Calculated properties

## ZnGa2Te4(100) contacted by Ba2Nb5O9(001)
r²SCAN+rVV10 with HSE06 band edges results
remark: this method failed a lab check: a barrier's change between two metals on one substrate
n-type SBH: 1.53 eV
p-type SBH: 0.0111 eV

## FeGa4 (space group Im-3m, #229)
DFT-r2SCAN results
net magnetization: 0.37 μB per atom

## Sc8CN3 (space group R-3m, #166)
DFT-r2SCAN results
net magnetization: 0.00 μB per atom

## monolayer WSe2 on Al(100)
r²SCAN+rVV10 with HSE06 band edges results
remark: this method failed a lab check: a barrier's change between two contacts, against spectra
n-type SBH: 0.849 eV
p-type SBH: 0.900 eV

## F-43m Li2AgSb(110) on Pm-3m BaSnO3(110), fit 2
r²SCAN+rVV10 results
separation work: 1.58 J/m^2
minimum interfacial distance: 1.75 Å
interface dipole: -0.405 eV

## TeO2(101)/PrOBr(001) heterojunction
r²SCAN+rVV10 with HSE06 band edges results
remark: 4f levels left out
valence band lineup (TeO2 measured from PrOBr): 0.654 eV
conduction band lineup (TeO2 measured from PrOBr): -0.600 eV

## Ba2HfS4(001) contacted by TaO2(100)
r²SCAN+rVV10 with HSE06 band edges results
remark: this method failed a lab check: a barrier's change between two metals on one substrate
n-type SBH: -0.851 eV
p-type SBH: 2.47 eV

## NbFe4Au (space group F-43m, #216)
r²SCAN+rVV10 results
max. atomic moment: 2.57 Bohr magnetons
μ_0M_s: 1.24 T
modulus of the electron spin polarization P(EF): 55 %

## AgTaO3/BaSnO3 heterostructure, coherently strained to (001)-oriented PrScO3
a dielectric-dependent hybrid + SOC results
remark: this method failed a lab check: barrier for electrons
conduction band lineup (BaSnO3 measured from AgTaO3): -0.725 eV

## LuS(100) on AgCu2PS4(010)
r²SCAN+rVV10 results
minimum interfacial distance: 2.48 Å
interface dipole: -2.63 eV

## HfCuGeAs (space group P4/nmm, #129), (112) surface
DFT-r2SCAN results
E_vac − EF: 4.43 eV

## InGaP2(100) [zincblende (110)] contacted by Cu(110), fit 2
r²SCAN+rVV10 with HSE06 band edges results
remark: this method failed a lab check: a barrier's change between two metals on one substrate
n-type SBH: 1.01 eV
p-type SBH: 0.769 eV

## Ti6O(0001) on MoSe2(0001)
r²SCAN+rVV10 results
minimum interfacial distance: 2.53 Å
interface dipole: 0.135 eV

## I-42d SiO2(110) on P42/nmc ZrO2(001)
r²SCAN+rVV10 with HSE06 band edges results
valence band lineup (SiO2 measured from ZrO2): -0.799 eV
conduction band lineup (SiO2 measured from ZrO2): 1.34 eV

## Cmcm ScGe(111) on Cmce Bi2TeO6(010)
r²SCAN+rVV10 results
minimum interfacial distance: 1.85 Å
interface dipole: -1.90 eV

## Ag2BaS2(0001) contacted by WN(0001)
r²SCAN+rVV10 with HSE06 band edges results
remark: this method failed a lab check: a barrier's change between two metals on one substrate
n-type SBH: 0.625 eV
p-type SBH: 1.36 eV